DFT results

DFT-r2SCAN run on NiAl (space group Pm-3m), free-standing 1.82 nm thick (110) film, 9 atomic layers, with 8.6 N atoms/nm² adsorbed in an ordered layer on the top face, 300 K, current along [1-10] (remark: not checked against measurements; the adsorbed layer is unstable against desorbing as molecules) finished: conductance per unit width in the ballistic limit (Fermi energy shifted by -0.2 eV) = 13.6 G₀/nm, conductance per unit width in the ballistic limit (Fermi energy shifted by -0.1 eV) = 13.2 G₀/nm, conductance per unit width in the ballistic limit (Fermi energy shifted by +0.1 eV) = 13.4 G₀/nm, conductance per unit width in the ballistic limit (Fermi energy shifted by +0.2 eV) = 13.6 G₀/nm
DFT-HSE06 run on polar orthorhombic (Pca21) ZrO2 with N on 6.25% of the anion sites and compensating vacancies on 3.12% of the O sites, Zr32O58N4 supercell, cell shape and volume relaxed to zero stress (remark: not checked against measurements; the polar phase is strongly distorted; a more distorted form of the stress-free polar phase is lower) finished: lattice parameter a = 5.218 Å, b lattice parameter = 5.079 Å, c lattice parameter = 5.105 Å
r²SCAN-D4//ωB97X-D3(BJ) run on gas-phase dissociative electron attachment e⁻ + AlH(nPr) → Al(nPr) + H⁻ (remark: not checked against measurements) finished: thermodynamic threshold (T = 0 K) = 1.59 eV
PBEsol on rescaled r²SCAN geometries (VASP) run on cubic aluminum (Al) (space group Fm-3m, #225), bismuth on an aluminum site at a coherent twin boundary (CTB) on (111), relative to the bulk site (remark: not checked against measurements) finished: E_seg (hexagonal stacking, 0.0 Å from the fault midplane) = -0.126 eV, site energy at 2.3 Å from the fault center (cubic stacking) = -0.030 eV
HISS run on cubic aluminum arsenide, Co substituting for Al (CoAl), total spin moment of 2 μB in the 0 charge state and 3 μB in the -1 charge state (remark: from an extrapolated curve; such values missed their lab check) finished: reorganization energy in charge state 0, from the optimized geometry of charge state -1 = 0.15 eV, HR factor, q = 0, starting at the q = -1 geometry = 6.4
LAK run on Al-substituted Ta site in an a-HfO2 stack with TaN(001) electrodes on both sides and 4.8 more O per square nanometre, interface 1, electrode-side interfacial plane, coordination 5 N + 1 O, 8.0×10^13 cm^-2 (remark: one site in one model; only its sign was checked against measurements) finished: electron injection barrier shift (positive = EWF increase) = 0.01 eV
scalar-relativistic r²SCAN run on isolated neutral Sn–Lu atom pair, stationary Lu atom bombarded by Sn at the stated lab energy, classical treatment, repulsive wall only, lowest state found (remark: not checked against measurements) finished: stopping cross section due to elastic nuclear collisions at 168 eV = 444 eV Å², stopping cross section due to elastic nuclear collisions at 504 eV = 851 eV Å², stopping cross section due to elastic nuclear collisions at 1678 eV = 1620 eV Å², stopping cross section due to elastic nuclear collisions at 5035 eV = 2750 eV Å²
HSE06 ΔSCF on r²SCAN+rVV10 geometries run on α-cristobalite SiO2(101) with 2.4 OSiMe3 and 2.4 OH per nm², C atom (in C2H6N; bonded to 3 H and N; C-N 1.47 Å; one of 2 alike) of reacted Sn(NMe2)4 (split into C4H12N2Sn (with no bond to the surface), C2H6N (on Si) and C3H9N (with CH3 from the slab, with no bond to the surface)), coverage 0.61 per nm² (remark: not checked against measurements; one of several forms of this termination; other products may be lower) finished: C 1s BE shift vs. C bonded to 3 H and N in Sn(NMe2)4(g) = -1.33 eV
transition-state theory on HSE06-D3(BJ)//r²SCAN+rVV10 run on AlN(10-10) surface terminated by one NH2 per top-layer Al and one H per top-layer N, reaction N-H* + SiH2Cl2 → N-SiH2Cl* + HCl (first ligand exchange), 0.93 nm² simulation cell (remark: r2SCAN+rVV10 missed its lab check on barriers; a barrierless path may exist; a higher saddle may lie on the way; the saddle may be that of another motion) finished: decadic logarithm of the rate per available site in 1/s, from the gas phase over the barrier, at 1 Torr and 200 °C = -1.8, decadic logarithm of the rate per available site in 1/s, from the gas phase over the barrier, at 1 Torr and 300 °C = -1.4, decadic logarithm of the rate per available site in 1/s, from the gas phase over the barrier, at 1 Torr and 400 °C = -1.0, log10 k (s⁻¹) for barrier crossing from the adsorbed state, 100 °C = -5.1, log10 k (s⁻¹) for barrier crossing from the adsorbed state, 200 °C = -1.1, log10 k (s⁻¹) for barrier crossing from the adsorbed state, 300 °C = 1.5
HSE06-D3(BJ)//r²SCAN+rVV10 run on mono-H-terminated Si(111), one H per top-layer Si, etch step (*Si)2SiBr2 + Br2(g) → (*Si)SiBr3 + *SiBr (Br2 breaking the Si-Si back bond; once the site has reacted with 1 HBr), in-plane supercell area: 1.15 nm2 (remark: not checked against measurements; a ligand bridges two atoms, which the equation doesn't show; other bonds change too) finished: ΔE_rxn (separated reactants → product) = 0.19 eV
DFT (LDA) run on (Si, Ti)-codoped t-HfO2 (P42/nmc) with dopants on 3.12% and 3.12% of cation sites, respectively, zero stress, one Hf30SiTiO64 special quasirandom structure (SQS) (remark: not checked against measurements; the tetragonal cell is distorted, and is tetragonal only on average) finished: mean optical dielectric constant = 5.18
ωB97M-V//ωB97X-D3(BJ) run on gas-phase fragmentation (CF3)2CHOH⁺ → CF3CH(O)CF3⁺ + H with rearrangement of the fragment ion, parent molecule: hexafluoroisopropanol (remark: not checked against measurements) finished: 0 K dissociation energy = 1.39 eV
PBE0-D3(BJ)//ωB97X-D3(BJ) run on gas-phase ligand exchange CoCp2 + AlH3 → CoHCp + AlH2Cp (remark: not checked against measurements) finished: enthalpy of reaction at 298 K = 64.1 kJ mol⁻¹
HSE06 on r²SCAN geometries run on amorphous indium gallium zinc oxide with an atomic ratio of In:Ga:Zn = 2:2:1, Ga atom (bonded to 5 O; 2.53 Å from the defect) at interstitial H (charge +1; as a hydroxyl; nearest metals Ga at 2.2 Å, Ga at 2.5 Å, Ga at 2.7 Å, In at 2.8 Å and Ga at 3.3 Å) (remark: such values missed their lab check; a learned potential made the glass; the sign means little, as η is near 1) finished: ⁷¹Ga quadrupole coupling C_Q (eQV_zz/h) = 11.7 MHz
harmonic transition-state theory on RPBE//rev-vdW-DF2 run on reaction Mo(PhEt)2* + O* → Mo(cyclo[C(CHCH3)CHCHCHCHCH])(PhEt)* + OH* on Mo(110) precovered with 9.1 O per nm², 1.75 nm² cell, PhEt: ethylbenzene (remark: includes a transfer of charge that depends on the cell, and is probably overstated; may be too fast, as any rise to the separated fragments isn't counted) finished: log10 of the forward rate constant in site⁻¹ s⁻¹ at 200 °C and unit coverages = -23.0, log10 of the forward rate constant in site⁻¹ s⁻¹ at 300 °C and unit coverages = -16.9, log10 of the forward rate constant in site⁻¹ s⁻¹ at 400 °C and unit coverages = -12.6
harmonic transition-state theory on r²SCAN+rVV10//rev-vdW-DF2 run on the reaction Al(CH3CH(CH2)CH3)2* → Al(CH3CH(CH2)CH3)* + CH3CH(CH2)CH3* on Al/Co-terminated CoAl(110) (remark: the same calculation in rev-vdW-DF2 missed its lab check on barriers; the slab's lower magnetic state isn't used) finished: log10(kf/s⁻¹) at 200 °C = 9.8, log10(kf/s⁻¹) at 300 °C = 10.4, log10(kf/s⁻¹) at 400 °C = 10.8, log10 of the backward rate constant in site⁻¹ s⁻¹ at 300 °C and unit coverages = 6.1
r²SCAN+rVV10 run on one Al atom on free-standing monolayer h-BN with a four-atom hole (one N and its three neighbours) whose 6 rim atoms are replaced by O, at the transition state for passing through finished: ΔE_def(sheet) = 0.06 eV
DFT-HSE06 run on beta-Si3N4 (space group P63/m), Mn on Si's site, charge +1, spin 1, about Cs symmetry, nucleus: Mn with 4 N at 1.74 to 1.78 Å, part of the defect and with the most spin (remark: transition-metal guests' couplings missed their lab check; the orbital term is left out, and may be large) finished: isotropic hyperfine constant a of ⁵⁵Mn = -84.3 MHz, A_aniso(⁵⁵Mn) (A∥ = A_iso + 2A_aniso) = -31.4 MHz
r²SCAN+rVV10 run on 4H-SiC(0001), with one H on each top Si atom, after adsorbing 6.1 H per nm², removal of one surface atom as SiH4(g), in-plane supercell area: 0.98 nm2 (remark: not checked against measurements; a rebuilt layer, which a real surface needn't reach; an upper bound; on the hexagonally stacked one of this polytype's two terraces) finished: energy of removal at the most favourable site found, using surface ligands where any are needed = 2.81 eV
HISS run on O dangling bond (backed by one Si) with F in place of the O near the interface of SiO2 on Si(001), 4.0 angstroms inside the SiO2 (amorphous) from interface 1 (remark: one site in one model; shallow levels aren't counted) finished: stable charge state throughout the Si band gap = 0.00 e
B2GP-PLYP-D3(BJ)//ωB97X-D3(BJ) run on gas-phase dissociative ionization e⁻ + GeCl(OEt) → Ge(OEt)⁺ + Cl + 2 e⁻ (remark: not checked against measurements) finished: thermodynamic threshold (T = 0 K) = 10.58 eV
r²SCAN+rVV10//rev-vdW-DF2 run on reaction Ti(CH3CH(CH3)O)(NH)* → Ti(CH3CH(CH3)OH)N* on N/Ti-terminated TiN(100) (remark: this method puts whole depositions too far uphill) finished: reaction energy at infinite separation of the adsorbed species = 2.16 eV
r²SCAN+rVV10 run on one Fe atom on free-standing monolayer h-BN with a Stone-Wales defect, at its deepest site (remark: the atom heals the defect) finished: Δz from the sheet mid-plane (positive upward) = 2.24 Å, Bader charge of Fe = 0.12 e, Hirshfeld magnetic moment of Fe = 3.92 μB, spin moment of the whole cell (N↑ − N↓) = 4 μB, r_min(Fe–N) = 2.20 Å, r_min(Fe–B) = 2.44 Å
DFT-r2SCAN run on bcc tungsten Σ17(410)[001] symmetrical tilt grain boundary finished: distance from the center of the largest interstitial hole to the nearest nucleus = 2.31 Å
harmonic transition-state theory on rev-vdW-DF2 run on SiCH3* + H* → CH4* + Si* on the silicon-terminated (112) surface of tetragonal MoSi2 (remark: this method missed its lab check on barriers; the surface itself rearranges) finished: log10 of the forward rate constant in site⁻¹ s⁻¹ at 200 °C and unit coverages = -9.0, log10 of the forward rate constant in site⁻¹ s⁻¹ at 300 °C and unit coverages = -5.1, log10 of the forward rate constant in site⁻¹ s⁻¹ at 400 °C and unit coverages = -2.3, log10 of the backward rate constant in site⁻¹ s⁻¹ at 300 °C and unit coverages = -4.4
transition-state theory on optB88-vdW//r²SCAN+rVV10 run on wurtzite CoO(0001) with 5.7 bridging OH per nm² (a model of cobalt's native oxide), bis(ethylcyclopentadienyl)ruthenium adsorbed on a full inhibitor layer of acetylacetone (enol) (bound by Hacac + OH* → C5H7O2* + H2O; 2.8 per nm²), less one molecule per cell,, 1.40 nm² cell (remark: not checked against measurements; this method nearly closes the oxide's gap; with estimated vibrations) finished: activation energy for molecular desorption from the Arrhenius equation at 250 °C = 0.91 eV, log10(k_des/s⁻¹) for molecular desorption at 150 °C = 7.4, log10(k_des/s⁻¹) for molecular desorption at 250 °C = 9.5, log10(k_des/s⁻¹) for molecular desorption at 350 °C = 10.9
PBEsol ΔSCF on r²SCAN+rVV10 geometries run on Al2O3 (amorphous, 7.2 surface OH per nm²), Cl atom (bonded to W; one of 4 alike) of intact adsorbed WOCl4, adsorbate coverage of 0.90 per nm² (remark: not checked against measurements; one small patch, and a learned potential made the glass; the surface is metastable, as it has a lower form; a bond of the surface opens) finished: Cl 2p3/2 CLS vs. W-bonded Cl in gas-phase WOCl4 = -1.92 eV
LAK on r²SCAN geometries run on melt-quenched amorphous InGaZnO4 (quench rate 3 K/ps), H atom (of a hydroxyl; nearest O at 0.968 and 2.46 Å; its O has Zn at 1.96 Å (which has 4 O), Zn at 2.01 Å (5 O)) at an O vacancy holding two H (charge +2; as one H on metal and a hydroxyl; the missing O was bonded to 1 In, 1 Ga and 1 Zn; nearest metals In at 2.0 Å, Ga at 2.0 Å, Zn at 2.5 Å, Zn at 2.9 Å and Ga at 2.9 Å) (remark: such values missed their lab check, which had only other elements; a learned potential made the glass) finished: ²H NMR quadrupolar coupling parameter C_Q = 0.296 MHz, asymmetry parameter of the nuclear quadrupole interaction = 0.02
PBEsol on r²SCAN geometries run on Ru on W's site in amorphous W39Si23N38, mean over sites (remark: not checked against measurements; a learned potential made the glass) finished: substitutional energy with respect to bulk ruthenium and bulk tungsten = -0.09 eV
ωB97X-D3(BJ) run on reaction RuF5(g) + Si2H6(g) → Ru(SiH3)F4(g) + SiH3F(g) finished: first reactant's reacting Ru–F bond length = 1.83 Å, MBO(Ru–F) for the reacting bond in the first reactant = 0.89, Hirshfeld atomic charge on ruthenium in reactant 1 = 1.02 e, Si–Si distance of the second reactant's reacting bond = 2.33 Å, Mayer bond order (MBO) of the second reactant's reacting Si–Si bond = 0.95, Hirshfeld partial charge on Si at the reaction site of the second reactant = 0.2 e
r²SCAN+rVV10 run on CuCl2(001) surface, reaction Cu* + 2 Cl* + 2 THF(g) → Cu vacancy + CuCl2(THF)2(g) at a top Cu atom (originally bonded to 4 Cl), in-plane supercell area: 1.67 nm2 (remark: not checked against measurements; a lower magnetic state may exist) finished: energy change of the overall reaction per etched atom = 1.87 eV
LAK on r²SCAN geometries run on amorphous In-Ga-Zn oxide (In:Ga:Zn = 1:1:4), H atom (neighbours Ga at 1.56 Å (which has 3 O); nearest O at 2.61 and 2.61 Å) at interstitial H (charge -1; as H on metal; nearest metals Ga at 1.6 Å, Zn at 2.6 Å, Zn at 2.9 Å, Zn at 3.0 Å and Zn at 3.0 Å) (remark: such values missed their lab check, which had only other elements; a learned potential made the glass; usually not the lowest form at this charge) finished: ²H NMR quadrupolar coupling parameter C_Q = 0.075 MHz, asymmetry parameter of the nuclear quadrupole interaction = 0.00